Simulation summary

decomposition CH3CH(O)CH2NCH2* → CH3CH(O)CH2NCH* + H* over Ni-terminated δ-Ni2Si(100), indexed with b < a < c / harmonic transition-state theory on optB88-vdW//rev-vdW-DF2 (remark: the same calculation in rev-vdW-DF2 missed its lab check on barriers) / lg(k_fwd/s⁻¹) at 200 °C 7.8 / lg(k_fwd/s⁻¹) at 300 °C 8.6 / lg(k_fwd/s⁻¹) at 400 °C 9.2 / log₁₀(k_−1/s⁻¹), reverse step, per site with θ = 1 for each reacting adsorbate, T = 300 °C 9.4
the reaction MoBr4* + SiH3* → MoBr3* + SiH3Br* on Si-terminated tetragonal MoSi2(112) / harmonic transition-state theory on r2SCAN+rVV10//rev-vdW-DF2 (remark: the same calculation in rev-vdW-DF2 missed its lab check on barriers; only an estimate, as no saddle converged) / log10 of the forward reaction rate per site in s⁻¹ at unit coverages and 200 °C 7.8 / log10 of the forward reaction rate per site in s⁻¹ at unit coverages and 300 °C 8.4 / log10 of the forward reaction rate per site in s⁻¹ at unit coverages and 400 °C 8.8 / log₁₀(k_−1/s⁻¹), reverse step, per site with θ = 1 for each reacting adsorbate, T = 300 °C 2.2
*CCHCHCHCC → *CCCHCHCC + *H on the Al/Ni-terminated NiAl(110) facet / harmonic transition-state theory on RPBE//rev-vdW-DF2 / lg(k_fwd/s⁻¹) at 200 °C 0.8 / lg(k_fwd/s⁻¹) at 300 °C 3.0 / lg(k_fwd/s⁻¹) at 400 °C 4.5 / log₁₀(k_−1/s⁻¹), reverse step, per site with θ = 1 for each reacting adsorbate, T = 300 °C 5.4
loss of one H atom from adsorbed SiH2N(CH3)2 to the Mo(110) surface, leaving SiHN(CH3)2* and H* / harmonic transition-state theory on r2SCAN+rVV10//rev-vdW-DF2 (remark: the same calculation in rev-vdW-DF2 missed its lab check on barriers) / lg(k_fwd/s⁻¹) at 200 °C 11.8 / lg(k_fwd/s⁻¹) at 300 °C 12.1 / lg(k_fwd/s⁻¹) at 400 °C 12.3 / log₁₀(k_−1/s⁻¹), reverse step, per site with θ = 1 for each reacting adsorbate, T = 300 °C 6.7
CCHCHCHCCHCHC(a) → CCHCHCHC(a) + CHCHC(a) on iodine-precovered rhodium (111) at 3.0 I nm⁻², slab area 1.01 × 10⁻¹⁴ cm² per cell / harmonic transition-state theory on optB88-vdW//rev-vdW-DF2 (remark: the same calculation in rev-vdW-DF2 missed its lab check on clean surfaces' barriers) / lg(k_fwd/s⁻¹) at 200 °C 2.5 / lg(k_fwd/s⁻¹) at 300 °C 4.6 / lg(k_fwd/s⁻¹) at 400 °C 6.0 / log₁₀(k_−1/s⁻¹), reverse step, per site with θ = 1 for each reacting adsorbate, T = 300 °C -0.6
Ta(C2H5)F4(ads) → TaF4(ads) + C2H5(ads) on Al3Ta(110) with Al termination / harmonic transition-state theory on rev-vdW-DF2 (remark: this method missed its lab check on barriers; the saddle has no imaginary mode on a rigid slab; the saddle is mainly another motion than the bond's breaking) / lg(k_fwd/s⁻¹) at 200 °C 8.7 / lg(k_fwd/s⁻¹) at 300 °C 9.4 / lg(k_fwd/s⁻¹) at 400 °C 10.0 / log₁₀(k_−1/s⁻¹), reverse step, per site with θ = 1 for each reacting adsorbate, T = 300 °C 7.1
bond scission in adsorbed CCHCHC to give 2 CHC* on the N/Ti-terminated surface of TiN(100) / harmonic transition-state theory on RPBE//rev-vdW-DF2 (remark: a much lower path may exist) / lg(k_fwd/s⁻¹) at 200 °C 1.3 / lg(k_fwd/s⁻¹) at 300 °C 3.9 / lg(k_fwd/s⁻¹) at 400 °C 5.7 / log₁₀(k_−1/s⁻¹), reverse step, per site with θ = 1 for each reacting adsorbate, T = 300 °C 1.3
reaction Al(N(CH3)3)* → Al* + N(CH3)3* on Al-terminated θ-CuAl2(001) / harmonic transition-state theory on rev-vdW-DF2 (remark: this method missed its lab check on barriers) / lg(k_fwd/s⁻¹) at 200 °C 9.2 / lg(k_fwd/s⁻¹) at 300 °C 9.9 / lg(k_fwd/s⁻¹) at 400 °C 10.4 / log₁₀(k_−1/s⁻¹), reverse step, per site with θ = 1 for each reacting adsorbate, T = 300 °C 8.7
*CH2CCHCH + *O → *CH2CCHC + *OH on Ir(111) / harmonic transition-state theory on rev-vdW-DF2 (remark: this method missed its lab check on barriers) / log10 of the forward reaction rate per site in s⁻¹ at unit coverages and 200 °C 0.1 / log10 of the forward reaction rate per site in s⁻¹ at unit coverages and 300 °C 2.4 / log10 of the forward reaction rate per site in s⁻¹ at unit coverages and 400 °C 4.0 / log₁₀(k_−1/s⁻¹), reverse step, per site with θ = 1 for each reacting adsorbate, T = 300 °C 4.5
SiClF3(a) → SiClF2(a) + F(a) on the Si-terminated (10-12) face of NbSi2 / harmonic transition-state theory on rev-vdW-DF2 (remark: this method missed its lab check on barriers) / lg(k_fwd/s⁻¹) at 200 °C 4.4 / lg(k_fwd/s⁻¹) at 300 °C 5.7 / lg(k_fwd/s⁻¹) at 400 °C 6.6 / log₁₀(k_−1/s⁻¹), reverse step, per site with θ = 1 for each reacting adsorbate, T = 300 °C 2.5 / log10 of the reaction probability per gas-surface collision at 300 °C -7.9
loss of one H atom from adsorbed CH3CH(CH3)NCH2 to the Ni(111) surface, leaving CH3CH(CH3)NCH* and H* / harmonic transition-state theory on r2SCAN+rVV10//rev-vdW-DF2 (remark: the same calculation in rev-vdW-DF2 missed its lab check on barriers) / lg(k_fwd/s⁻¹) at 200 °C 12.4 / lg(k_fwd/s⁻¹) at 300 °C 12.6 / lg(k_fwd/s⁻¹) at 400 °C 12.7 / log₁₀(k_−1/s⁻¹), reverse step, per site with θ = 1 for each reacting adsorbate, T = 300 °C 7.3 / log10 of the reaction probability per gas-surface collision at 300 °C 0.0
the reaction Al(CH3)2Cl* → Al(CH3)2* + Cl* on Al/Rh-terminated RhAl(110) / harmonic transition-state theory on rev-vdW-DF2 (remark: this method missed its lab check on barriers) / lg(k_fwd/s⁻¹) at 200 °C 12.0 / lg(k_fwd/s⁻¹) at 300 °C 12.2 / lg(k_fwd/s⁻¹) at 400 °C 12.3 / log₁₀(k_−1/s⁻¹), reverse step, per site with θ = 1 for each reacting adsorbate, T = 300 °C 12.2 / log10 of the reaction probability per gas-surface collision at 300 °C 0.0
CH2NH2(ads) → CH2(ads) + NH2(ads) on CoSi2(111) with Si termination / harmonic transition-state theory on rev-vdW-DF2 (remark: this method missed its lab check on barriers) / lg(k_fwd/s⁻¹) at 200 °C 7.6 / lg(k_fwd/s⁻¹) at 300 °C 8.7 / lg(k_fwd/s⁻¹) at 400 °C 9.5 / log₁₀(k_−1/s⁻¹), reverse step, per site with θ = 1 for each reacting adsorbate, T = 300 °C 0.3
reaction WH2Cp2* → WH2(Cp)* + (Cp)* on W(110) / harmonic transition-state theory on RPBE//rev-vdW-DF2 (remark: the barrier may be too low, as DFT didn't follow the whole path; the barrier may be far too high, as the path may not begin at the reactant's lowest pose; it probably has a faster way to split) / lg(k_fwd/s⁻¹) at 200 °C 8.7 / lg(k_fwd/s⁻¹) at 300 °C 9.4 / lg(k_fwd/s⁻¹) at 400 °C 9.9 / log₁₀(k_−1/s⁻¹), reverse step, per site with θ = 1 for each reacting adsorbate, T = 300 °C 3.2 / log10 of the reaction probability per gas-surface collision at 300 °C 0.0
AlH(CH3)2Cl(ads) → AlH(CH3)Cl(ads) + CH3(ads) on Al3Ti(110) with Al termination / harmonic transition-state theory on r2SCAN+rVV10//rev-vdW-DF2 (remark: the same calculation in rev-vdW-DF2 missed its lab check on barriers; the saddle is mainly another motion than the bond's breaking) / lg(k_fwd/s⁻¹) at 200 °C 9.3 / lg(k_fwd/s⁻¹) at 300 °C 9.8 / lg(k_fwd/s⁻¹) at 400 °C 10.2 / log₁₀(k_−1/s⁻¹), reverse step, per site with θ = 1 for each reacting adsorbate, T = 300 °C 8.7
Al(C2H5)* + H* → Al* + C2H6* on the Al-terminated RuAl(100) surface / harmonic transition-state theory on rev-vdW-DF2 (remark: this method missed its lab check on barriers; a lower minimum lies just before the saddle) / log10 of the forward reaction rate per site in s⁻¹ at unit coverages and 200 °C -1.0 / log10 of the forward reaction rate per site in s⁻¹ at unit coverages and 300 °C 1.5 / log10 of the forward reaction rate per site in s⁻¹ at unit coverages and 400 °C 3.3
Ru(acac)2(ad) → Ru(CH3C(O)CHC(CH2)O)(acac)(ad) + H(ad) on the (10-11) face of ruthenium, acac: acetylacetonate / harmonic transition-state theory on rev-vdW-DF2 (remark: this method missed its lab check on barriers) / lg(k_fwd/s⁻¹) at 200 °C 12.0 / lg(k_fwd/s⁻¹) at 300 °C 12.0 / lg(k_fwd/s⁻¹) at 400 °C 12.0 / log₁₀(k_−1/s⁻¹), reverse step, per site with θ = 1 for each reacting adsorbate, T = 300 °C 6.0
*CHCHCHCHCHO + *O → *CHCHCHCHCO + *OH on Co(0001) / harmonic transition-state theory on r2SCAN+rVV10//rev-vdW-DF2 (remark: the same calculation in rev-vdW-DF2 missed its lab check on barriers; its magnetic state may differ from rev-vdW-DF2's) / log10 of the forward reaction rate per site in s⁻¹ at unit coverages and 200 °C 1.1 / log10 of the forward reaction rate per site in s⁻¹ at unit coverages and 300 °C 3.3 / log10 of the forward reaction rate per site in s⁻¹ at unit coverages and 400 °C 4.8 / log₁₀(k_−1/s⁻¹), reverse step, per site with θ = 1 for each reacting adsorbate, T = 300 °C 4.7
reaction Ta(N(CH3)2)4(NH)* → Ta(HN(CH3)2)(N(CH3)2)3N* on N-terminated ε-TaN(10-11) / harmonic transition-state theory on rev-vdW-DF2 (remark: this method missed its lab check on barriers) / lg(k_fwd/s⁻¹) at 200 °C 6.8 / lg(k_fwd/s⁻¹) at 300 °C 7.9 / lg(k_fwd/s⁻¹) at 400 °C 8.7 / log₁₀ of the backward rate constant kb (s⁻¹) at 300 °C 6.6
CH3(a) → CH2(a) + H(a) on the Si-terminated (110) face of Mo3Si / harmonic transition-state theory on rev-vdW-DF2 (remark: this method missed its lab check on barriers) / lg(k_fwd/s⁻¹) at 200 °C 3.8 / lg(k_fwd/s⁻¹) at 300 °C 5.2 / lg(k_fwd/s⁻¹) at 400 °C 6.2 / log₁₀(k_−1/s⁻¹), reverse step, per site with θ = 1 for each reacting adsorbate, T = 300 °C 11.3
the reaction CCCCC* → CCCC* + C* on Si-terminated TaSi2(10-12) / harmonic transition-state theory on optB88-vdW//rev-vdW-DF2 (remark: the same calculation in rev-vdW-DF2 missed its lab check on barriers; the surface itself rearranges) / lg(k_fwd/s⁻¹) at 200 °C -0.3 / lg(k_fwd/s⁻¹) at 300 °C 2.0 / lg(k_fwd/s⁻¹) at 400 °C 3.6 / log₁₀(k_−1/s⁻¹), reverse step, per site with θ = 1 for each reacting adsorbate, T = 300 °C -1.9
the reaction C2H4* → 2 CH2* on Si-terminated tetragonal WSi2(112) / harmonic transition-state theory on r2SCAN+rVV10//rev-vdW-DF2 (remark: the same calculation in rev-vdW-DF2 missed its lab check on barriers) / lg(k_fwd/s⁻¹) at 200 °C -4.4 / lg(k_fwd/s⁻¹) at 300 °C -1.3 / lg(k_fwd/s⁻¹) at 400 °C 0.9 / log10 of the reaction probability per gas-surface collision at 300 °C -4.8
SiBr2Cl(a) → SiBr2(a) + Cl(a) on the Si-terminated (110) face of Mo5Si3 / harmonic transition-state theory on RPBE//rev-vdW-DF2 (remark: further bonds break past the saddle) / lg(k_fwd/s⁻¹) at 200 °C 6.5 / lg(k_fwd/s⁻¹) at 300 °C 7.6 / lg(k_fwd/s⁻¹) at 400 °C 8.3 / log₁₀(k_−1/s⁻¹), reverse step, per site with θ = 1 for each reacting adsorbate, T = 300 °C 0.0
TiSi(210) surface reaction SiBr2N(CH3)2* → SiBrN(CH3)2* + Br* (Si-terminated slab, cell edges b < c < a) / harmonic transition-state theory on r2SCAN+rVV10//rev-vdW-DF2 (remark: the same calculation in rev-vdW-DF2 missed its lab check on barriers) / lg(k_fwd/s⁻¹) at 200 °C 12.2 / lg(k_fwd/s⁻¹) at 300 °C 12.3 / lg(k_fwd/s⁻¹) at 400 °C 12.3 / log₁₀(k_−1/s⁻¹), reverse step, per site with θ = 1 for each reacting adsorbate, T = 300 °C 11.1
the reaction Mo(NH3)F4* → Mo(NH2)F4* + H* on Mo/N-terminated β-Mo2N(001) / harmonic transition-state theory on RPBE//rev-vdW-DF2 / lg(k_fwd/s⁻¹) at 200 °C 1.0 / lg(k_fwd/s⁻¹) at 300 °C 2.9 / lg(k_fwd/s⁻¹) at 400 °C 4.3 / log₁₀(k_−1/s⁻¹), reverse step, per site with θ = 1 for each reacting adsorbate, T = 300 °C 0.1
reaction Si2H6* → 2 SiH3* on Ni/Si-terminated NiSi(111) precovered with 2.6 Si per nm², slab area 1.16 × 10⁻¹⁴ cm² per cell / harmonic transition-state theory on optB88-vdW//rev-vdW-DF2 (remark: the same calculation in rev-vdW-DF2 missed its lab check on clean surfaces' barriers) / lg(k_fwd/s⁻¹) at 200 °C 1.6 / lg(k_fwd/s⁻¹) at 300 °C 3.1 / lg(k_fwd/s⁻¹) at 400 °C 4.1 / log₁₀(k_−1/s⁻¹), reverse step, per site with θ = 1 for each reacting adsorbate, T = 300 °C -4.9 / log10 of the reaction probability per gas-surface collision at 300 °C -8.1
the reaction SiH2F* → SiHF* + H* on Si-terminated C49-TiSi2(021) (axes a < c < b) / harmonic transition-state theory on r2SCAN+rVV10//rev-vdW-DF2 (remark: the same calculation in rev-vdW-DF2 missed its lab check on barriers; the surface itself rearranges) / lg(k_fwd/s⁻¹) at 200 °C 8.5 / lg(k_fwd/s⁻¹) at 300 °C 9.2 / lg(k_fwd/s⁻¹) at 400 °C 9.7 / log₁₀(k_−1/s⁻¹), reverse step, per site with θ = 1 for each reacting adsorbate, T = 300 °C 6.7
HCN* dissociation to CN* + H* on the (110) face of the γ phase of TiAl, Al-terminated / harmonic transition-state theory on optB88-vdW//rev-vdW-DF2 (remark: the same calculation in rev-vdW-DF2 missed its lab check on barriers) / lg(k_fwd/s⁻¹) at 200 °C 3.7 / lg(k_fwd/s⁻¹) at 300 °C 5.4 / lg(k_fwd/s⁻¹) at 400 °C 6.6 / log₁₀(k_−1/s⁻¹), reverse step, per site with θ = 1 for each reacting adsorbate, T = 300 °C 4.9 / log10 of the reaction probability per gas-surface collision at 300 °C 0.0
*CH3NH2 → *CH3NH + *H on the Al/Ir-terminated IrAl(110) facet / harmonic transition-state theory on rev-vdW-DF2 (remark: this method missed its lab check on barriers) / lg(k_fwd/s⁻¹) at 200 °C 4.6 / lg(k_fwd/s⁻¹) at 300 °C 6.2 / lg(k_fwd/s⁻¹) at 400 °C 7.2 / log₁₀(k_−1/s⁻¹), reverse step, per site with θ = 1 for each reacting adsorbate, T = 300 °C 3.6 / log10 of the reaction probability per gas-surface collision at 300 °C -1.5
*CH3NH2 → *CH2NH2 + *H on the Co/Si-terminated CoSi(100) facet / harmonic transition-state theory on optB88-vdW//rev-vdW-DF2 (remark: the same calculation in rev-vdW-DF2 missed its lab check on barriers) / lg(k_fwd/s⁻¹) at 200 °C 1.2 / lg(k_fwd/s⁻¹) at 300 °C 3.1 / lg(k_fwd/s⁻¹) at 400 °C 4.4 / log₁₀(k_−1/s⁻¹), reverse step, per site with θ = 1 for each reacting adsorbate, T = 300 °C 6.8 / log10 of the reaction probability per gas-surface collision at 300 °C -1.8
reaction Ni(CH3CH(CH3)NCHCNCH(CH3)CH3)(iPr-dad)* → Ni(iPr-dad)* + CH3CH(CH3)NCHCNCH(CH3)CH3* on Si-terminated NiSi2(111), iPr-dad: 1,4-diisopropyl-1,4-diazabutadiene / harmonic transition-state theory on r2SCAN+rVV10//rev-vdW-DF2 (remark: the same calculation in rev-vdW-DF2 missed its lab check on barriers) / lg(k_fwd/s⁻¹) at 200 °C 0.7 / lg(k_fwd/s⁻¹) at 300 °C 2.8 / lg(k_fwd/s⁻¹) at 400 °C 4.3 / log₁₀(k_−1/s⁻¹), reverse step, per site with θ = 1 for each reacting adsorbate, T = 300 °C -3.1